At the rev-vdW-DF2 level, the reaction CH3NCCH2* + O* → CH3NCCH* + OH* on Ru(10-11) (remark: this method missed its lab check) shows a reaction barrier referenced to the separately adsorbed reactants of 1.51 eV.

According to DFT-PBEsol, the band of the wag of PH2 bonded to Ge (one mode per cell) at the reacting site after the step PH3(g) → PH2* + H* (at two bonded surface atoms (bare Ge and bare Ge)) on otherwise H-passivated (110) surface of Ge (1.4 nm² surface cell) (remark: not checked against measurements; the product may have lower forms) has an IR intensity per cell with the field normal to the surface of 2.3 km/mol.

At the LAK on r2SCAN geometries level, an O atom (bonded to 2 Ga and 1 Zn; 3.61 Å from the defect) at interstitial H (charge +1; as a hydroxyl; nearest metals Ga at 2.3 Å, Ga at 2.4 Å, Ga at 2.5 Å, Ga at 2.5 Å and Ga at 3.1 Å) in a-GaZnO (Ga:Zn = 5:1) (remark: such values missed their lab check; a learned potential made the glass) shows a ¹⁷O QCC (C_Q) of 4.56 MHz.

At the DFT (r2SCAN) level, Al (fcc) sigma-9 (221)[1$\bar{1}$0] symmetric tilt boundary containing Cd (lowest-energy site, one solute atom per 0.96 nm²) shows a shortest Cd-Al distance from the solute of 2.71 Å, a q$_{Bader}$ of the Cd solute of -0.56 e and a Voronoi volume of the Cd solute of 18.8 Å3.